DFT results

Compound; Symmetry; System; Functional; Remark; Result
TaMoN2; P-3m1, #164; -; PET-OMat-S (machine-learned potential); without LO-TO splitting; highest optical phonon frequency at Γ 550 1/cm
TiNiSi4(11-20) surface; R-3m, #166; 3.6 Å slab; DFT (LDA); -; surface energy σ 1.8 J m-2
HfSnW2O10; Cm, #8; -; DFT-r2SCAN; doubtful: it includes the strain energy of another functional's geometry; formation energy referenced to the Pm phases of SnWO5 and HfWO5 -17.47 meV/atom
In2GaAlSb4; Pmm2, #25; -; PET-OMat-S (machine-learned potential); -; elastic Debye temperature θD 213.2 K
ordered Sn0.2Si0.8C; I-4, #82; neutral C-on-Si antisite defect, supercell size: 30 atoms; DFT-PBEsol; -; "mean outward NN displacement Δr around the defect -0.232 angstrom; maximum displacement of a host atom from its unrelaxed position 0.240 angstrom"
Ni2CuSn; Ama2; (100) surface, 4.2 Å film; PET-OMat-S (machine-learned potential); -; surface energy σ 1.2 J m-2
Ta2MoWO11; R3m, #160; -; PBE+D3(BJ); -; ΔEf -2.4 eV per atom
Al4AsSb3; P-43m; -; DFT-r2SCAN; -; "direction-averaged hole mass mh (harmonic mean) 0.208 m₀; Γ-point frequency of the computational cell's topmost phonon branch 357.7 1/cm"